First-principles data

Formula; Case; Theory; Remark; Total energy with respect to the P63mc structure (form 1) [meV per atom]
wurtzite silicon carbide; from an initial WZ structure; PW91; doubtful: it includes the strain energy of another functional's geometry; 3.61